DFT results

| compound | case | theory | remark | most stable charge state for EF at the valence band maximum of orthorhombic HfO2 [e] | favoured charge state with the Fermi level at the conduction band edge of orthorhombic HfO2 [e] |
|---|---|---|---|---|---|
| interstitial H near the interface of orthorhombic HfO2(100) on amorphous Al2O3 | 1.5 Å into the orthorhombic HfO2 from interface 1, bonded to 1 Hf + 1 O at charge +1, bonded to 2 Hf at charge -1 | r2SCAN meta-GGA | one site in one model; shallow levels aren't counted | 1 | -1 |